We ran r2SCAN meta-GGA on SnMgLi₂S₄ [I4̄, #82] and found that its bulk modulus B_0 is 39 GPa.

When BeHg₃Se₄ [P4̄3m, #215] is calculated with r2SCAN meta-GGA, the bulk modulus B_0 is 56 GPa.